DFT results

- indium gallium zinc oxide (InGaZnO4), primary knock-on oxygen atom, layered, Ga/Zn-ordered structure, axes b < a < c, bonded to 2 Ga and 2 Zn, 182-atom cell at 0 K, kicked along [1 -0.3 -0.75], 42° from pointing at a bonded neighbour, on a line that passes 0.3 Å from the O atom 2.6 Å ahead: r2SCAN molecular dynamics (remark: this method missed its lab check in oxides; may be off, as a trajectory didn't conserve energy well; may depend on the k-points and the cell's size) displacement threshold energy E_d for creating a stable defect of any kind 23.7 eV, threshold displacement energy for Frenkel pair formation (not necessarily involving the struck atom) 23.7 eV
- disilicon dinitride oxide (Si2N2O), primary knock-on oxygen atom, sinoite structure, axes c < b < a, bonded to 2 Si, 200-atom cell at 0 K, kicked along [-0.39 1 -0.21], 48° from pointing at a bonded neighbour, on a line that passes 0.6 Å from the N atom 2.6 Å ahead: r2SCAN molecular dynamics (remark: this method missed its lab check in oxides) displacement threshold energy E_d for creating a stable defect of any kind 21.6 eV, threshold displacement energy for Frenkel pair formation (not necessarily involving the struck atom) 21.6 eV